Computed values

- amorphous InGaZnO4 (cooled at 270 K/ps), In atom (bonded to 5 O; 2.82 Å from the defect) at interstitial H (charge -1; as a hydroxyl; nearest metals Ga at 2.4 Å, In at 2.5 Å, Zn at 2.5 Å, In at 2.8 Å and In at 2.8 Å): LAK on r2SCAN geometries (remark: such values missed their lab check, which had only other elements; a learned potential made the glass; metals trap two of the electrons, and in HSE06 such forms are almost never as stable as charge +1; includes a lasting rearrangement of the glass) quadrupole coupling C_Q of ¹¹⁵In 245 MHz